First-principles data

vdW-DF-cx run on YGeH in No. 63 finished: volume = 15 Å³ per atom
DFT-r2SCAN run on Zr7CeO16 in No. 119 finished: volume = 12 Å³ per atom
r²SCAN+U run on Ni3NaO6 in No. 12 finished: volume = 11 Å³ per atom
DFT-r2SCAN run on NdB2C in No. 51 finished: volume = 12 Å³ per atom